Compound & Case & Theory & Remark & O 1s BE (vs. E$_{vac}$ of the adsorbate-free surface, one-point calibration to experiment) [eV] & O 1s CLS relative to the substrate component [eV] \\
\hline
pristine (001) facet of m-HfO$_2$ & surface O atom (bonded to 2 Hf, and to Cl of the adsorbate; 0.1 Å above the adsorbate-free surface's top heavy atom) beside reacted Cl2 (split into Cl (on Hf) and Cl (on O)), surface coverage 0.95 nm⁻² & HSE06 ΔSCF on r2SCAN+rVV10 geometries & its lab check passed, but had no case like this; the surface is metastable, as it has a lower form; other products may be lower; less sure, as electrons probably drifted into a level that the hole pulls down & 538.20 & 2.15 \\